DFT results

With transition-state theory on HSE06-D3(BJ)//r2SCAN+rVV10 (no better than guessing on published processes), we obtain for the initial uptake of MoO2Cl2 with no inhibitor on H-terminated Si(110) (one H per top-layer Si atom) vs. amorphous HfO$_{2}$ with 6.7 OH/nm² (precursor supplied at 10 Pa) (remark: r2SCAN+rVV10 missed its lab check on sticking probabilities; first steps on ideal surfaces, not a film's selectivity; one patch of a glass that a learned potential made; the limits are for a further step that takes 1 s or no time; this approach missed its lab check on selectivity) a lower limit of log10 of the uptake rate on H-terminated Si(110) over that on HfO$_{2}$ at 250 °C of -11.2, a lower limit of log10 of the uptake rate on H-terminated Si(110) over that on HfO$_{2}$ at 400 °C of -12.5, a lower limit of log10 of the uptake rate on H-terminated Si(110) over that on HfO$_{2}$ at 550 °C of -10.8, an upper limit of log10 of the uptake rate on H-terminated Si(110) over that on HfO$_{2}$ at 250 °C of -8.3, an upper limit of log10 of the uptake rate on H-terminated Si(110) over that on HfO$_{2}$ at 400 °C of -7.4 and an upper limit of log10 of the uptake rate on H-terminated Si(110) over that on HfO$_{2}$ at 550 °C of -6.8.